Computed values

DFT (r2SCAN) gives a (101) slab of AlFeMn (space group P4/mmm) a surface formation energy of 1.95 J/m^2. DFT (r2SCAN) predicts that a (11-26) slab of Co3Zr (space group R-3m) has a surface formation energy of 2.30 J/m^2. r²SCAN+rVV10 predicts that a (118) slab of Mn2Be2Zn2Ba2As2Te5 (space group I-4m2) has a surface formation energy of 0.72 J/m^2. DFT (r2SCAN) predicts that the (310) surface of Ac5Rh2 (space group C2/c) has a surface formation energy of 0.74 J/m^2. DFT (r2SCAN) predicts that a (001) slab of Nb5Mn2O4 (space group I4/mmm) (ISPIN = 1) has a surface formation energy of 1.54 J/m^2. DFT (r2SCAN) gives a (111) slab of ScAsS (space group Cmcm) a surface formation energy of 0.59 J/m^2. r²SCAN+rVV10 predicts that a (01-12) slab of LaCa3Sb3 (space group R3c) has a surface formation energy of 0.87 J/m^2. DFT (r2SCAN) gives a (100) slab of Be4LiP3 (space group I4mm) a surface formation energy of 0.85 J/m^2. DFT (r2SCAN) gives a (101) slab of GaFe5Mn2N8 (space group Cm) a surface formation energy of 1.32 J/m^2. DFT (r2SCAN) predicts that the (0001) surface of Zr8MnRu3O2 (space group R-3m) has a surface formation energy of 1.91 J/m^2. DFT-PBEsol gives a (310) slab of cubic potassium tantalum oxide a surface formation energy of 1.06 J/m^2. r²SCAN+rVV10 gives a (100) slab of SnGeS3 (space group Pnma) a surface formation energy of 0.27 J/m^2.